Calculated properties

Task: estimate the r2SCAN+rVV10 result for the reaction Hacac → acac* + H* (by O-H scission; Hacac = acetylacetone (enol)) on amorphous TiO2 with 4.1 OH per nm² (1.46 nm² cell) (remark: not checked against measurements; one patch of a glass that a learned potential made).
Answer: energy change of reaction from isolated reactants to adsorbed products -1.39 eV